Calculated properties

Formula	Symmetry	Theory	Atomic volume [A^3/atom]
BaZnIrO<sub>5</sub> (barium zinc iridium oxide)	C2/c	r2SCAN meta-GGA	14